- Ni6Pd2Sn3Sb (Pmm2), +1% uniaxial strain along [001], other dimensions held: r²SCAN DOS near EF (about ±0.4 eV) 0.625 states/eV per atom, E_strained − E_unstrained 1.094 meV/atom, tension-positive uniaxial stress 2.114 GPa
- NbSe (P6_3/mmc): r²SCAN volume 17.8 Å³/atom
- RuFe3Ga4 (P4/mmm): GGA-PBEsol volume 12.1 Å³/atom
- Ba2UCoO6 (Fm-3m): GGA-PBEsol polycrystalline shear modulus in the Voigt-Reuss-Hill approximation 52.30 GPa, VRH Young's modulus 138.4 GPa, maximum atom-resolved spin moment 2.406 Bohr magnetons, Poisson's ratio (Hill) 0.323, vL (polycrystal) 5.052 km s⁻¹, transverse acoustic velocity vT in polycrystalline form 2.582 km s⁻¹